Computed values

Compound  Space group  Theory  Result  experimental value
zinc selenide (ZnSe)  -  r2SCAN  elastic tensor component C33 90.1 GPa; elastic tensor component C44 41.4 GPa; elastic tensor component C66 41.4 GPa  C44 40.6 GPa (298 K)
Sr2Nb2O7  Cmc21  r²SCAN+D4  theoretical band gap 3.22 eV  band gap 3.9 eV (layered perovskite)